Computed values

We ran hybrid DFT (HSE06) on ZnMn3P4O14 in P2_1/c, no. 14 and found that its calculated min. direct gap is 4.51 eV.